DFT results

tetragonal CaNi2SiAs [I4mm, tetragonal], Ga_As center, on 1 of 5 sublattice sites by PBEsol+DMFT -> max. long-lived d moment (PM state) 0.073 μ_B, largest equal-time local magnetic moment of any d shell 0.968 μ_B
tetragonal Zr2Rh2In [P4/mbm, tetragonal], In_Rh^{×} center, 30-atom host supercell by PBEsol+DMFT -> max. long-lived d moment (PM state) 0.038 μ_B, largest equal-time local magnetic moment of any d shell 1.216 μ_B
trigonal Fe2Co [P-3m1, trigonal] by PBEsol+DMFT -> max. long-lived d moment (PM state) 2.278 μ_B, largest equal-time local magnetic moment of any d shell 2.597 μ_B
Ir3CoSi2 [Pmc21], (110) surface, 6.9 Å film by PBEsol+DMFT -> max. long-lived d moment (PM state) 0.681 μ_B, largest equal-time local magnetic moment of any d shell 1.537 μ_B, quasi-particle mass in units of the bare band mass 1.476
tetragonal NaTl2MnCl6 [I4/m, tetragonal] by PBEsol+DMFT -> max. long-lived d moment (PM state) 4.039 μ_B, largest equal-time local magnetic moment of any d shell 4.125 μ_B
cubic ZrIrNiAl [F-43m, cubic], Zn_Al center, on 1 of 8 sublattice sites by PBEsol+DMFT -> max. long-lived d moment (PM state) 0.128 μ_B, largest equal-time local magnetic moment of any d shell 1.018 μ_B
orthorhombic La4Ni3O8 [Fmmm, orthorhombic], Ir_Ni center (site 1 of 2), on 1 of 6 sublattice sites by PBEsol+DMFT -> max. long-lived d moment (PM state) 0.880 μ_B, largest equal-time local magnetic moment of any d shell 1.054 μ_B
Zr2Ni4GaSb [P-3m1] by PBEsol+DMFT -> max. long-lived d moment (PM state) 0.060 μ_B, largest equal-time local magnetic moment of any d shell 1.030 μ_B, quasi-particle mass in units of the bare band mass 1.190
Heusler MnCo2Si [Fm-3m], Mg substituting for Si, 1 in 8 by PBEsol+DMFT -> max. long-lived d moment (PM state) 3.321 μ_B, largest equal-time local magnetic moment of any d shell 3.514 μ_B
trigonal Hf6VSb2 [P31m, trigonal], v_Sb^{×} center, 27-atom host supercell by PBEsol+DMFT -> max. long-lived d moment (PM state) 0.208 μ_B, largest equal-time local magnetic moment of any d shell 1.886 μ_B
monoclinic RuTlOCl4 [C2/m, monoclinic], freestanding sheet, 1-layer by PBEsol+DMFT -> max. long-lived d moment (PM state) 0.107 μ_B, largest equal-time local magnetic moment of any d shell 1.596 μ_B, quasi-particle mass in units of the bare band mass 1.102
CaMn2NP [Cmcm], (100) surface, 3.6 Å film by PBEsol+DMFT -> max. long-lived d moment (PM state) 3.899 μ_B, largest equal-time local magnetic moment of any d shell 4.008 μ_B
triclinic TaSnPtS6 [P1, triclinic], substitutional vanadium on the Ta site, on 1 of 4 sublattice sites by PBEsol+DMFT -> max. long-lived d moment (PM state) 2.644 μ_B, largest equal-time local magnetic moment of any d shell 2.881 μ_B
cubic IrCoGe2 [Fm-3m, cubic], Si_Ge center, on 1 of 16 sublattice sites by PBEsol+DMFT -> max. long-lived d moment (PM state) 0.863 μ_B, largest equal-time local magnetic moment of any d shell 1.528 μ_B
(110)-oriented cubic MnRhNiGa surface [F-43m, cubic], thickness t = 8.3 Å by PBEsol+DMFT -> max. long-lived d moment (PM state) 4.000 μ_B, largest equal-time local magnetic moment of any d shell 4.088 μ_B
tetragonal NiSiGe [P4/mmm, tetragonal] by PBEsol+DMFT -> max. long-lived d moment (PM state) 0.049 μ_B, largest equal-time local magnetic moment of any d shell 0.988 μ_B, quasi-particle mass in units of the bare band mass 1.083
(100)-oriented tetragonal Hf2TiGa2 surface [P4/mbm, tetragonal], thickness t = 6.9 Å by PBEsol+DMFT -> max. long-lived d moment (PM state) 0.684 μ_B, largest equal-time local magnetic moment of any d shell 1.734 μ_B, quasi-particle mass in units of the bare band mass 1.294
tetragonal FeGaAl [I4mm, tetragonal] by PBEsol+DMFT -> max. long-lived d moment (PM state) 0.196 μ_B, largest equal-time local magnetic moment of any d shell 1.628 μ_B
Ru2Co3 [P3m1] by PBEsol+DMFT -> max. long-lived d moment (PM state) 0.899 μ_B, largest equal-time local magnetic moment of any d shell 1.675 μ_B
(100)-oriented tetragonal LiSr2RuO6 surface [I4/m, tetragonal], thickness t = 5.4 Å by PBEsol+DMFT -> max. long-lived d moment (PM state) 0.842 μ_B, largest equal-time local magnetic moment of any d shell 1.749 μ_B
trigonal V3MnGa2C2 [P3m1, trigonal], Pb_Ga center (next to 6 Ga and 6 V), dopant: Pb, 12.5% by PBEsol+DMFT -> max. long-lived d moment (PM state) 1.141 μ_B, largest equal-time local magnetic moment of any d shell 2.195 μ_B
CrMnAl2 [P4mm] by PBEsol+DMFT -> max. long-lived d moment (PM state) 0.201 μ_B, largest equal-time local magnetic moment of any d shell 2.004 μ_B, quasi-particle mass in units of the bare band mass 1.330
AlB2-type MoB2 by PBEsol+DMFT -> max. long-lived d moment (PM state) 0.147 μ_B, largest equal-time local magnetic moment of any d shell 1.742 μ_B
rhombohedral La3Mn2Sb3O14 [R-3m, rhombohedral], Bi_Sb center, on 1 of 6 sublattice sites by PBEsol+DMFT -> max. long-lived d moment (PM state) 4.843 μ_B, largest equal-time local magnetic moment of any d shell 4.859 μ_B